First-principles data

According to PBEsol, an isolated Co atom on Pt(111) precovered with 1/4 monolayer of C (remark: not checked against measurements; the added element's arrangement is assumed) has a minimum activation energy for surface diffusion by hopping of 0.852 eV.

At the r²SCAN+rVV10 level, HNMe2 adsorbed on GaN(10-10), with one NH2 on each top Ga and one H on each top N (coverage 1.01 per nm², intact) shows a surface deformation energy of 0.06 eV, a distortion energy of the adsorbate, E_dist,ads of 0.01 eV, an interaction energy between the deformed adsorbate and the deformed surface of -0.64 eV and a dispersion component of the adsorption energy from the nonlocal correlation functional of -0.23 eV.

At the r²SCAN+rVV10 on rev-vdW-DF2 geometries level, an ordered monolayer of the thiol C8H18S (R-SH → RS* + ½ H2, R = octyl) on bare RuAl(110) (5.32 molecules per nm², 2 per cell) (remark: not checked against measurements; r2SCAN+rVV10's magnetism here may be an artefact) shows an average reaction energy per adsorbate (uncoated surface and gas as reference, negative = favourable) of -2.65 eV and a work function of the unfunctionalized surface of 4.81 eV.

At the HSE06 level, an Al vacancy near the interface of pseudomorphic Al₀.₅Ga₀.₅N on GaN(0001) (3.5 Å into the Al0.5Ga0.5N from interface 2, the N face, (000-1), of GaN against Al0.5Ga0.5N, at a site bonded to 4 N, Fermi level at the VBM of GaN, against fcc Al) (remark: one site in one model; the defect moves or rebonds away from this site; not converged with the cell's size; a hybrid's energy for a metal is a doubtful reference; not checked against measurements) shows a formation energy of the defect with charge q = +4 of 7.70 eV and a formation energy of the defect with charge q = +3 of 7.59 eV.

According to BEEF-vdW on rev-vdW-DF2 geometries, an ordered monolayer of the amine C8H19N (R-NH2 → RNH2*, R = octyl) on clean ZrN(100) surface (3.82 molecules per nm², 2 per cell) (remark: this kind of calculation missed its lab check; such changes were mostly too negative; its size may be too small, as electrons can leak through the layer) has a Φ_coated − Φ_uncoated of -0.71 eV.

At the rev-vdW-DF2 on r²SCAN+rVV10 geometries level, one Ar atom in Sc₂O₃ in the amorphous state (at one cell's lowest site, centred 1.22 Å from the nearest atom of the undisturbed glass, closest contact Ar to O 2.65 Å) (remark: not checked against measurements; a learned potential made the glass; bonds of the glass change) shows a solution energy E_sol (gas-phase reference, negative = bound) of 2.13 eV.

According to r²SCAN molecular dynamics, one impact of a neutral 5 eV H atom on dimerized Si(100) (2×1) with a single H chemisorbed on every dimer atom (incident along the normal, aimed at a point 0.1 Å from the highest Si atom, on a line that passes 0.58 Å from H 1.4 Å above the top and 0.10 Å from Si at the top, slab at 0 K) (remark: the total energy wasn't well conserved; one trajectory, not a mean) has a largest kinetic energy acquired by a recoiling Si atom of the target of 0.40 eV and a largest kinetic energy acquired by a recoiling H atom of the target of 2.67 eV.

According to r²SCAN ΔSCF, a Ga atom (neighbours O at 1.90, 1.91, 1.98 and 1.98 Å; H at 1.59 Å; nearest metal Ga at 2.89 Å; 1.59 Å from the defect) at interstitial H (charge -1; as H on metal; nearest metals Ga at 1.6 Å, Ga at 2.5 Å, Zn at 2.6 Å, Ga at 2.9 Å and Ga at 3.1 Å) in amorphous Ga-Zn-O with Ga:Zn = 2:1 (remark: not checked against measurements; a learned potential made the glass; usually not the lowest form at this charge; without the cell's charged background, about 0.2 eV higher per unit of positive charge) has a ΔEB(Ga 2p) with respect to the pristine-film Ga average of -0.76 eV.

At the HSE06 ΔSCF on r²SCAN geometries level, an O atom (of a hydroxyl; neighbours In at 2.09 Å (which has 6 O), In at 2.19 Å (5 O); H at 0.976 Å; 0.98 Å from the defect) at interstitial H (charge +1; as a hydroxyl; nearest metals Zn at 2.5 Å, In at 2.6 Å, In at 2.6 Å, In at 3.3 Å and Zn at 3.4 Å) in a-InGaZnO (In:Ga:Zn = 4:1:1) (remark: a learned potential made the glass; without the cell's charged background, about 0.2 eV higher per unit of positive charge) shows a ΔEB(O 1s) with respect to the pristine-film O average of 0.79 eV.

According to ωB97M-V//ωB97X-D3(BJ), the gas-phase reaction Ru(tmm)(CO)2 + C6H5OH → RuH(OC6H5)(tmm)(CO)2 (second reactant: a molecular model of a phenolic hydroxyl; surface modeled: an oxidised carbon mask, or a resist; tmm: trimethylenemethane) (remark: not checked against measurements; a species has a lower, rearranged form; a species is a high-lying triplet, not what would really form) has a ΔH_rxn at 298 K of 140.8 kJ/mol, a free enthalpy of reaction ΔrG at 100 °C and 1 bar of 198.2 kJ/mol, a free enthalpy of reaction ΔrG at 200 °C and 1 bar of 214.5 kJ/mol, a free enthalpy of reaction ΔrG at 300 °C and 1 bar of 230.6 kJ/mol and a free enthalpy of reaction ΔrG at 400 °C and 1 bar of 246.6 kJ/mol.

According to LAK on r²SCAN geometries, a Zn atom (neighbours O at 1.88, 1.94 and 1.96 Å; nearest metal Zn at 2.86 Å; 1.74 Å from the defect) at an O vacancy with one H 4.0 Å away (charge 0; as H on metal; the missing O was bonded to 4 Zn; the metals nearest to the vacant site are Zn at 1.7 Å, Zn at 1.9 Å, Zn at 2.0 Å, In at 2.5 Å and Zn at 3.2 Å) in a-InGaZnO (In:Ga:Zn = 5:1:6) (remark: not checked against measurements; a learned potential made the glass; it may ionize in a larger cell; the isotropic part lacks core polarization; this form is never the stable one in HSE06) has a ⁶⁷Zn Fermi contact coupling constant of 121 MHz, a zinc-67 principal hyperfine parameter A of smallest magnitude of 111 MHz, a ⁶⁷Zn hyperfine principal value (intermediate in magnitude) of 114 MHz and a principal value of A(⁶⁷Zn) with the largest magnitude of 137 MHz.

At the RPBE level, the Oᵢ–S_Ge pair in alpha-Ge (at the measured lattice, charge +2, Cs symmetry) shows an average O–Ge bond length (2 bonds of the defect O, 64-site supercell, single k-point) of 1.792 Å and an average S–Ge bond length (2 bonds of the defect S, 64-site supercell, single k-point) of 2.421 Å.